DFT results

Calculations on tetragonal IrZnGe in P4/nmm with r2SCAN yield a net magnetization of 0.00 μB per atom.

With r²SCAN+rVV10, we obtain for monoclinic NaYCl<sub>4</sub> in P2/m a net magnetization of 0.00 μB per atom.

Calculations on hexagonal RbTiBr<sub>3</sub> in P6<sub>3</sub>/mmc with r2SCAN yield a net magnetization of 0.00 μB per atom.

With r²SCAN+rVV10, we obtain for tetragonal Sr<sub>4</sub>OsO<sub>6</sub>Cl in P4/mmm a net magnetization of 0.00 μB per atom.

Calculations on tetragonal VMnCoAl in P4<sub>2</sub>/mmc with PBE yield a net magnetization of 0.00 μB per atom.

Calculations on tetragonal TlTaO<sub>3</sub> in I4<sub>1</sub>md with r2SCAN yield a net magnetization of 0.00 μB per atom.

Calculations on tetragonal Co<sub>3</sub>Zn<sub>2</sub> in P4<sub>1</sub>2<sub>1</sub>2 with r2SCAN yield a net magnetization of 1.00 μB per atom.

With r2SCAN, we obtain for hexagonal TcPt in P-6m2 a net magnetization of 0.00 μB per atom.

With r2SCAN, we obtain for orthorhombic CsGeSi<sub>4</sub>B in Ama2 a net magnetization of 0.00 μB per atom.

With r2SCAN, we obtain for trigonal CaMn<sub>2</sub>Bi<sub>2</sub> in P-3m1 a net magnetization of 0.00 μB per atom.

With r²SCAN+U, we obtain for BaFe2(PO4)2 in P1 a net magnetization of 0.00 μB per atom.

With r2SCAN, we obtain for tetragonal Cu<sub>8</sub>Ge<sub>2</sub>S<sub>9</sub> in I-4m2 a net magnetization of 0.00 μB per atom.

Calculations on SrPdO3 in Cmcm with PBE yield a net magnetization of 0.00 μB per atom.

With r2SCAN, we obtain for ZnWTeO6 in P21212 a net magnetization of 0.00 μB per atom.

With r²SCAN+U, we obtain for monoclinic (H<sub>3</sub>O)V<sub>4</sub>O<sub>10</sub> in Pc a net magnetization of 0.00 μB per atom.

With HSEsol, we obtain for monoclinic Rb<sub>2</sub>SiOS<sub>2</sub> in C2/m a net magnetization of 0.00 μB per atom.

Calculations on tetragonal CuFeBr<sub>4</sub> in P-42c with r²SCAN+U+rVV10 yield a net magnetization of 0.00 μB per atom.

With r2SCAN, we obtain for trigonal Mn<sub>2</sub>Co<sub>3</sub>Ga in P-3m1 a net magnetization of 0.00 μB per atom.

With r²SCAN+rVV10, we obtain for monoclinic HgTi<sub>4</sub>WF<sub>4</sub> in Cm a net magnetization of 0.11 μB per atom.

With PBE, we obtain for rhombohedral RbYTe<sub>2</sub> in R-3m a net magnetization of 0.00 μB per atom.

Calculations on HfZrO4 in P21/m with r2SCAN yield a net magnetization of 0.00 μB per atom.

Calculations on tetragonal Li<sub>2</sub>MnAgP<sub>2</sub> in P-4m2 with r2SCAN yield a net magnetization of 0.67 μB per atom.

Calculations on triclinic K<sub>3</sub>Cu<sub>2</sub>V<sub>3</sub>F<sub>22</sub> in P-1 with r²SCAN+U+rVV10 yield a net magnetization of 0.00 μB per atom.

With r²SCAN+rVV10, we obtain for tetragonal ordered Hg<sub>0.5</sub>Zn<sub>0.5</sub>F<sub>2</sub> in I4<sub>1</sub>/a a net magnetization of 0.00 μB per atom.